When SiHCl3 on the Si-terminated IrSi(011) surface (axes b < a < c) with a precoverage of 19.1 Ir per nm² (A = 1.57 nm²) is calculated with r2SCAN+rVV10//rev-vdW-DF2 (remark: the same calculation in rev-vdW-DF2 missed its lab check on clean surfaces; the surface itself rearranges; it may split as it lands; it binds differently on the clean surface), the change in adsorption energy from the clean surface (positive if weaker) is -0.33 eV.
We ran r²SCAN on P(i) diffusion in hexagonal tantalum disilicide (space group No. 180) (via a kick-out step in which P replaces a lattice Si atom) (remark: not checked against measurements) and found that its migration barrier for diffusion in three dimensions (without zero-point energy) is 0.95 eV and its migration barrier for diffusion in three dimensions (with zero-point energy) is 0.93 eV.
We ran rev-vdW-DF2 on the reaction Rh(acac)(CO)2* → Rh(acac)(CO)* + CO* on Rh(111) precovered with 7.6 CO per nm² (1.57 nm² cell, acac: acetylacetonate) and found that its Rh-C distance in the transition state (breaking bond) is 2.88 Å, its magnitude of the transition state's imaginary frequency (rigid slab) is 111 cm-1, its net Bader charge on the adsorbate in the transition state is 0.08 e and its zero-point correction to the forward barrier is -0.03 eV.
When Be on B's site next to C on N's site in BN (space group F-43m) (in its lowest form at each charge) is calculated with HSE06 (remark: not checked against measurements), the transition level above the valence band top at a hydrostatic volume change of -1.5% (0/-1) is 1.426 eV, the transition level above the valence band top at a hydrostatic volume change of +1.5% (0/-1) is 1.437 eV, the transition level above the valence band top at -2% biaxial strain in the (001) plane in the most favourable orientation (0/-1) is 1.343 eV, the transition level above the valence band top at +2% biaxial strain in the (001) plane in the most favourable orientation (0/-1) is 1.278 eV, the transition level above the valence band top at -1% strain under uniaxial stress along [110] in the most favourable orientation (0/-1) is 1.392 eV and the transition level above the valence band top at +1% strain under uniaxial stress along [110] in the most favourable orientation (0/-1) is 1.394 eV.
When an O atom (bonded to 2 Ga and 2 Zn; 3.11 Å from the defect) at interstitial H (charge -1; as H on metal; nearest metals Zn at 1.6 Å, Ga at 2.2 Å, Ga at 2.6 Å, Ga at 3.0 Å and Zn at 3.1 Å) in amorphous In-Ga-Zn oxide (In:Ga:Zn = 1:1:4) is calculated with LAK on r2SCAN geometries (remark: such values missed their lab check; a learned potential made the glass; usually not the lowest form at this charge; includes a lasting rearrangement of the glass), the quadrupole coupling C_Q of ¹⁷O is -4.83 MHz.
When the reaction H2 → H* + H* (dissociative adsorption) on bare β-Ga2O3(010) (1.37 nm² cell) is calculated with HSE06-D3(BJ)//r2SCAN+rVV10 (remark: r2SCAN+rVV10 missed its lab check on barriers; a product with both H on O may be much lower), the reverse barrier is 0.91 eV.
When the displacement of one H2O from [Au(C2H3N3)(OH)] by C2H2N3⁻ to yield [Au(C2H2N3)2]⁻ in water (ligand, in any protonation state: 1,2,4-triazole) is calculated with PBE0-D3(BJ)/SMD//B3LYP-D4 with no outer waters (remark: the same calculation in ωB97M-V/SMD missed its lab check; the method's mean absolute error on like measurements is 10.0 log units), the log10 of the binding constant at 25 °C is 15.2.
When a Ga atom (bonded to 4 O; 3.74 Å from the defect) at interstitial H (charge +1; as a hydroxyl; nearest metals Ga at 2.3 Å, Ga at 2.5 Å, Ga at 2.6 Å, Ga at 3.0 Å and Ga at 3.2 Å) in amorphous In-Ga oxide (In:Ga = 1:5) is calculated with r²SCAN (remark: such values missed their lab check; a learned potential made the glass), the quadrupole coupling C_Q of ⁷¹Ga is 23.7 MHz and the field-gradient asymmetry η is 0.46.
When aqueous-phase oxidation by the ClO⁻ anion of the Si–H bond in SiGe modeled as a SiH2(GeH3)–H cluster (3 more waters included explicitly, 1 mol dm⁻³ etchant, oxidation proceeds stepwise) is calculated with LC-ωPBE-D3(BJ)/SMD//B3LYP-D4 (remark: this method missed its lab check), the Gibbs energy of the reactant complex relative to the separated reactants (25 °C) is 31.1 kJ/mol, the Gibbs energy of the first transition state relative to the separated reactants (Si-O forms, 25 °C) is 52.1 kJ/mol, the Gibbs energy of the intermediate relative to the separated reactants (adduct, 25 °C) is 47.9 kJ/mol, the Gibbs energy of the second transition state relative to the separated reactants (H-O forms, Si-H breaks and O-Cl breaks, 25 °C) is 119.9 kJ/mol and the Gibbs energy of the product complex relative to the separated reactants (25 °C) is -368.3 kJ/mol.
We ran optB86b-vdW on the AbC CbA-stacked SnSSe/HfSe2 heterobilayer with SnSSe on top, ordered S-Sn-Se from the bottom (stacking written from the bottom layer up, anion sites capitalized, lattice mismatch fully accommodated by strain) (remark: not checked against measurements; rough, as the gap is nearly or fully closed) and found that its electrostatic potential step (vacuum above minus below) is 336.2 mV.
We ran LAK on r2SCAN geometries on an O atom (bonded to 2 In and 2 Ga; 3.26 Å from the defect) at an O vacancy (charge +2; the missing O was bonded to 1 In and 3 Ga; nearest metals Ga at 2.2 Å, Ga at 2.3 Å, Ga at 2.3 Å, In at 2.7 Å and Ga at 3.0 Å) in amorphous InGaO_x (In/Ga = 1/1) (remark: such values missed their lab check; a learned potential made the glass; the sign means little, as η is near 1) and found that its quadrupole coupling C_Q of ¹⁷O is -1.69 MHz.
We ran RPBE on rescaled r2SCAN geometries on an isolated 0.4 nm thick (010) slab of orthorhombic Ru2Si (space group No. 62) (2-monolayer film, J ∥ [100], 300 K) (remark: not checked against measurements; very sensitive to the Fermi level) and found that its ballistic conductance per width is 2.42 G₀/nm, its ballistic conductance per cross-sectional area is 0.463 ×10¹⁵ S/m², its ratio to the bulk's ballistic conductance per area is 0.925 and its ratio to the bulk's conductivity (at the same constant relaxation time) is 1.00.
When the vapor-phase conversion of WCl6 and GeH4 into WHCl5 and GeH3Cl by exchange of ligands is calculated with CCSD(T)//ωB97X-D3(BJ) (remark: not checked against measurements), the reaction enthalpy at 298 K is 13.6 kJ/mol.
When an extra nickel atom in phosphosilicate glass with a 1:8 P-to-Si ratio (q = -1, midgap Fermi level, mean over the most stable site in each supercell) is calculated with r2SCAN+rVV10 on r2SCAN geometries (remark: not checked against measurements; the glass is a bond-switching model), the solution energy (against bulk Ni) is 3.32 eV and the solution energy (against a free Ni atom) is -1.52 eV.
We ran HSE06 on r2SCAN geometries on β-Ga2O3:P (C2/m) with [P] = 3.2×10²¹ cm⁻³ (8.33% of the Ga sites) (charge-neutral periodic doping, site bonded to 4 oxygen atoms, cell fixed to the undoped r2SCAN lattice, dopant site symmetry m, no spin-orbit interaction) (remark: not checked against measurements; another form is close in energy, and other methods may prefer it) and found that its calculated mean energy of the P p level in the gap (above the valence band edge) is 2.14 eV, its calculated bottom of the P p level in the gap (above the valence band edge) is 1.81 eV, its calculated top of the P p level in the gap (above the valence band edge) is 2.27 eV, its filling of the P p level in the gap is 100 % and its share on P of the P p level in the gap is 33 %.
We ran r²SCAN on cubic boron monoarsenide (space group No. 216) (under uniaxial compression along [110], all other stress components relaxed) and found that its distance between the B-As neighbours that the load stretches most (at 10% compressive strain) is 2.060 Å, its distance between the B-As neighbours that the load stretches most (at 12% compressive strain) is 2.056 Å, its distance between the B-As neighbours that the load stretches most (at 14% compressive strain) is 2.049 Å, its distance between the B-As neighbours that the load stretches most (at 16% compressive strain) is 2.044 Å, its distance between the B-As neighbours that the load stretches most (at 18% compressive strain) is 2.039 Å and its distance between the B-As neighbours that the load stretches most (at 18.5% compressive strain) is 2.039 Å.
When ZnEt2 adsorbed on bare 4H-SiC(11-20) (molecular adsorbate, areal density 0.93 nm⁻²) is calculated with r2SCAN+rVV10 (remark: at best metastable, as a reacted form is lower in r2SCAN+rVV10), the net Bader charge on the adsorbate is -0.25 e and the vacuum level shift on adsorption is -1.16 eV.
We ran PBE0-D3(BJ)//ωB97X-D3(BJ) on the gas-phase protolysis SiH(N(CH3)2)(OCH3)2 + CH3OH → Si(N(CH3)2)(OCH3)3 + H2 (remark: the same calculation in ωB97M-V missed its lab check on activation energies) and found that its activation enthalpy at 298 K (from separated reactants, singlet path) is 97.4 kJ/mol.
We ran r2SCAN+rVV10 on fluorinated alpha-Al2O3(0001) with 15.3 bridging F/nm², following adsorption of 5.8 HF/nm² (cell area 1.37 nm²) (remark: a rebuilt layer, which a real surface needn't reach; from a provisional projection) and found that its mean F-Al ICOHP (added F bonded to 1 Al) is -6.71 eV and its mean F-Al bond order ICOBI (added F bonded to 1 Al) is 0.50.
We ran rev-vdW-DF2 on Ir_3 cluster on the clean m-ZrO2(-111) surface (lowest total energy among the structures sampled, no cluster-surface reaction) (remark: the same calculation in r2SCAN+rVV10 missed its lab check; rests on an intact structure that is metastable against reacting with the surface) and found that its binding energy per atom against isolated adatoms (positive if bound) is 1.67 eV, its energy to detach one atom as an isolated adatom is 2.76 eV, its energy per atom relative to the bulk metal is 2.77 eV and its binding energy per atom against free atoms (positive if bound) is 4.94 eV.
When the reaction MoO2Cl2* + Si* → MoO2Cl* + SiCl* on Si-terminated Mo3Si(110) precovered with 8.9 Si per nm² (1.35 nm² cell) is calculated with harmonic transition-state theory on optB88-vdW//rev-vdW-DF2 (remark: the same calculation in rev-vdW-DF2 missed its lab check on clean surfaces' barriers; an adsorbed state may be short-lived; the surface itself rearranges; the layer rearranges into a higher form than its reference, and a lower one may exist; a lower path, on which other bonds change too, may exist; may be too fast, as any rise to the separated fragments isn't counted; further bonds break past the saddle), the log10 of the forward rate constant in s⁻¹ (200 °C, per site at unit coverages) is 3.5, the log10 of the forward rate constant in s⁻¹ (300 °C, per site at unit coverages) is 5.1 and the log10 of the forward rate constant in s⁻¹ (400 °C, per site at unit coverages) is 6.1.
When an O atom (bonded to 2 In and 1 Zn at 1.95 to 2.12 Å) in amorphous In-Ga-Zn oxide (In:Ga:Zn = 2:1:3) (defect-free, quenched sample 3) is calculated with LAK on r2SCAN geometries (remark: such values missed their lab check; a learned potential made the glass), the quadrupole coupling C_Q of ¹⁷O is 4.42 MHz.
When an O atom (bonded to 3 In and 1 Zn; 3.22 Å from the defect) at an O vacancy (charge +2; the missing O was bonded to 2 In, 1 Ga and 1 Zn; nearest metals Ga at 1.6 Å, Zn at 1.9 Å, In at 2.5 Å, In at 2.7 Å and In at 3.3 Å) in amorphous In-Ga-Zn-O (In:Ga:Zn = 2:1:2) is calculated with HSE06 on r2SCAN geometries (remark: such values missed their lab check; a learned potential made the glass; includes a lasting rearrangement of the glass), the quadrupole coupling C_Q of ¹⁷O is -2.46 MHz.
When a Pca2_1 Hf0.5Zr0.5O2(001) ferroelectric capacitor with RuAl(110) top and bottom electrodes in short circuit (8 cation planes thick, ordered alloy, CsCl-type RuAl strained to fit the film, abrupt single-domain model, polarization counted from cubic fluorite, with 1/2 O added and 1/2 H added for each outermost cation at its top interface, polarized toward the top interface, planes counted from the interface that the polarization points away from) is calculated with r2SCAN+rVV10 (remark: not checked against measurements), the out-of-plane polar cation-anion offset in cation plane 8 is 0.30 Å.
When a (132) slab of cubic cobalt metal (space group No. 225) (unreconstructed (111) vicinal) is calculated with PBEsol (remark: not checked against measurements), the surface energy is 2.95 J/m2. As measured, Co (Fm-3m) has a mean surface energy of 2.282 J/m² (high temperature, near melting point).
We ran r2SCAN+rVV10 on the reaction Al(CH3)2* → AlCH3* + CH3* (decomposition of an adsorbed fragment; the group's CH3 moves to a surface Ga atom that is bonded to its site, and its Al atom bonds to a surface Ga atom that is bonded to its site) at two bonded surface atoms (Ga-CH3 and Sb-Al(CH3)2) on otherwise bare GaSb(110) (surface supercell of 1.58 nm²) (remark: not checked against measurements; the surface rearranged as it relaxed) and found that its reaction energy is 0.45 eV and its reaction energy (to the product, at the best site found) is 0.32 eV.
We ran r2SCAN molecular dynamics on the recoil ejection of NH3 from the surface of clean TiN(100) surface after addition of 22.4 H/nm² (one run with NH3 recoiling as a unit at an initial 1.163 eV along the outward normal, bound to the surface by 1 N–Ti bond, its N starting 0.64 Å below the uppermost atom, 0.71 nm² supercell at 0 K) (remark: may be off, as the trajectory didn't conserve energy well) and found that its kinetic energy of the NH3 along the normal (at 14.8 fs) is 0.82 eV, its kinetic energy of the NH3 along the normal (at 34.3 fs) is 0.45 eV, its kinetic energy of the NH3 along the normal (at 59.8 fs) is 0.29 eV, its kinetic energy of the NH3 along the normal (at 88.3 fs) is 0.24 eV and its kinetic energy of the NH3 along the normal (at 119.8 fs) is 0.21 eV.
We ran r2SCAN+rVV10 on the removal of one surface atom as IrF3(g) on Ir(111) surface with a quarter monolayer of fcc-hollow O ((2×2) ordered) after taking up 15.7 F per nm² (cell area 1.02 nm²) (remark: not checked against measurements; a rebuilt layer, which a real surface needn't reach; an upper bound) and found that its removal energy (at the easiest site found, with any ligands taken from the surface) is 4.19 eV.
We ran HSE06 on r2SCAN+rVV10 geometries on tetragonal (P42/nmc) Hf0.5Zr0.5O2 co-doped with 6.25 at.% Sc and 6.25 at.% P (cation basis) (stress-free, Hf14Zr14Sc2P2O64 SQS supercell, one configuration) (remark: not checked against measurements; the tetragonal cell is distorted, and is tetragonal only on average) and found that its highest filled level relative to the polar Pca21 phase's (aligned at the anions) is -0.24 eV and its lowest empty level relative to the polar Pca21 phase's (aligned at the anions) is 0.20 eV.
When a complex of a W atom occupying a Hf lattice site and the O vacancy in monoclinic hafnium(IV) oxide (3-fold Hf-coordinated O site, mean distance 2.08 Å, total magnetic moment 3 μB for q = -1 and 2 μB for q = -2) is calculated with HSE06 (remark: the spin is unsure; the carrier changes its orbital on the way; from an extrapolated curve; such barriers missed their lab check, and real ones can be far lower), the classical capture barrier from the configuration-coordinate curves (electron capture at charge -1) is 0.01 eV.
When Sr4Hf3O10 in the Ruddlesden-Popper structure ((001)-oriented film under +2% biaxial strain, space group P21/c) is calculated with r2SCAN+rVV10 (remark: not checked against measurements; the Ruddlesden-Popper cell can't hold tilts that may lower it), the share of O in the valence band edge is 0.95, the share of Hf in the conduction band edge is 0.82, the share of Sr in the conduction band edge is 0.13 and the share of O in the conduction band edge is 0.05.
We ran ωB97X-D3(BJ) on gaseous triplet RhH2(NH2)(PF3)3 (remark: a species has a lower, rearranged form; a species is a high-lying triplet, not what would really form) and found that its dipole moment is 3.42 D.